Compound; Symmetry; Method; Result
Ti5SiSb2; I4/mcm, no. 140; r2SCAN; "optical dielectric constant (real part, 633 nm) 1.9; imaginary part of the dielectric constant at a wavelength of 633 nm 14"
BaPd2Si2; C2/m; r2SCAN; "main component Vzz of the EFG tensor at Ba -12.8 ×10²¹ V/m²; EFG asymmetry (Ba) 0.90; absolute value of the nuclear quadrupole coupling constant of barium 72.8 MHz; highest nuclear quadrupole resonance frequency of barium 41.0 MHz; main component Vzz of the EFG tensor at Pd 8.65 ×10²¹ V/m²; EFG asymmetry (Pd) 0.53"